| compound | functional | interface separation energy [J/m^2] | closest atomic contact across the interface [angstrom] | interface dipole barrier [eV] |
|---|---|---|---|---|
| P21/c Sr2B2O5(001) on Fddd Sc2Se3(001) | r2SCAN+rVV10 | 1.18 | 2.00 | -2.45 |